Simulation summary

When sulvanite-type copper vanadium selenide (input structure: Cmm2, No. 35) is calculated with r2SCAN-L (remark: doubtful: it includes the strain energy of another functional's geometry), the ΔE (vs. Imm2 phase) is -137.1 meV/atom.
When rocksalt tin monosulfide [No. 225] is calculated with PBEsol, the ΔE (vs. Imm2 phase) is -25.59 meV/atom.